Simulation summary

Q: What does r²SCAN, harmonic give for ZnRu2Se4S [Pca2_1]?
A: The lowest optical phonon at Γ (negative if imaginary) by r2SCAN is 57 cm⁻¹, the highest phonon at Γ without the LO shift by r2SCAN is 360 cm⁻¹, the lowest phonon among the waves that double the cell (negative if imaginary) by r2SCAN is 27 cm⁻¹, the most imaginary phonon (negative, or 0 if there is none) by r2SCAN is 0 cm⁻¹, the top of the phonon spectrum by r2SCAN is 361 cm⁻¹ and the mean phonon frequency by r2SCAN is 207 cm⁻¹.